[LAK on r2SCAN geometries] am-InGaZnO4, Ga atom (neighbours O at 1.80, 1.86, 1.86 and 1.92 Å; nearest metal Ga at 2.72 Å; 2.75 Å from the defect) at an O vacancy (charge +2; the missing O was bonded to 2 Ga and 1 Zn; nearest metals Ga at 1.6 Å, Zn at 1.9 Å, Zn at 2.5 Å, Ga at 2.8 Å and Zn at 3.1 Å) (remark: such values missed their lab check; a learned potential made the glass; includes a lasting rearrangement of the glass): ⁷¹Ga quadrupole coupling constant (C_Q) = 19.1 MHz, electric-field-gradient (EFG) asymmetry η = 0.69